crystal & symmetry & theory & R at λ = 450 nm [%] & R at λ = 550 nm [%] & R at λ = 633 nm [%] & R at λ = 650 nm [%] \\
\hline
tetragonal Ba$_{2}$Zn$_{4}$Ga$_{3}$Ge (barium zinc gallium germanide) & #115 & DFT (r2SCAN) & 53 & 51 & 52 & 52 \\